First-principles data

monolayer GeS in the SnS structure, biaxial strain of +1%, optimized from a polar starting geometry
functional: DFT-PBEsol
remark: not checked against measurements
2D stress along the armchair axis (positive if tensile): 0.49 N/m
2D stress along the zigzag axis (positive if tensile): 0.78 N/m

monolayer SnSe in the SnS structure, biaxial strain of +1%, optimized from a polar starting geometry
functional: DFT (LDA)
remark: not checked against measurements
2D stress along the armchair axis (positive if tensile): 0.65 N/m
2D stress along the zigzag axis (positive if tensile): 0.78 N/m

monolayer GeSe in the SnS structure, under +4% uniaxial strain along the zigzag direction, armchair lattice constant fixed, relaxed from a polar initial structure
functional: DFT-PBEsol
remark: not checked against measurements; another form is lower than the polar one
2D stress along the armchair axis (positive if tensile): 0.78 N/m
2D stress along the zigzag axis (positive if tensile): 2.03 N/m

SnS monolayer (SnS structure type), armchair strain: +4%, zigzag axis: fixed, ions relaxed, initial structure: polar
functional: r2SCAN+rVV10
remark: not checked against measurements
2D stress along the armchair axis (positive if tensile): 0.54 N/m
2D stress along the zigzag axis (positive if tensile): 0.63 N/m

monolayer SnTe in the SnS structure, biaxial strain of +1%, optimized from a polar starting geometry
functional: DFT-r2SCAN
remark: not checked against measurements
2D stress along the armchair axis (positive if tensile): 0.31 N/m
2D stress along the zigzag axis (positive if tensile): 0.53 N/m